DFT results

Crystal, System, Functional, Result
gaseous BCl2Br, name: bromodichloroborane, ωB97X-D3(BJ), central atom–ligand distance d(B–Cl) 1.736 Å; B–Br distance 1.899 Å; Br–B–Cl interatomic angle 120 °; Cl–B–Cl valence angle 120 °
gaseous [BCl2(NH2)]2, -, PBE0-D3(BJ), B-Cl internuclear separation (center-ligand) 1.814 Å; B-N internuclear separation (center-ligand) 1.588 Å; IAO atomic charge at the B centre 0.26 e; Bader partial charge on the B centre 2.12 e; internuclear distance between the central atoms 2.209 Å
gas-phase RuCl2(CO)3 + BH3 ligand-exchange product complex before dissociation into RuHCl(CO)3 and BH2Cl, singlet spin state, ωB97X-D3(BJ), separation of the boron and chlorine atoms between which the reaction forms a bond 1.95 Å; Mayer bond order of the B–Cl bond formed in the reaction 0.75
gaseous BCl(OH)2, -, PBE0-D3(BJ), B-Cl internuclear separation (center-ligand) 1.788 Å; B-O internuclear separation (center-ligand) 1.349 Å; IAO atomic charge at the B centre 0.56 e; Bader partial charge on the B centre 2.30 e
gaseous BCl2(OtBu), -, PBE0-D3(BJ), B-Cl internuclear separation (center-ligand) 1.768 Å; B-O internuclear separation (center-ligand) 1.324 Å; IAO atomic charge at the B centre 0.34 e; Bader partial charge on the B centre 2.18 e